Calculated properties

SevenNet-0 (machine-learned potential) predicts that BiSc4Se3 (space group #13) has a volume of 22 Å³ per atom.

HSE06 predicts that Cu2Pd3W (space group #123) has a calculated energy gap of 0.0 eV.

RPA@r²SCAN gives VNbLi2S4 (space group #187) (remark: doubtful: it includes the strain energy of another functional's geometry) a formation energy per atom of -1.5 eV/atom.

PBEsol predicts that Sn4HgPt2 (space group #166) has a DOS near E_F (about ±0.2 eV) of 0.341 states/eV per atom.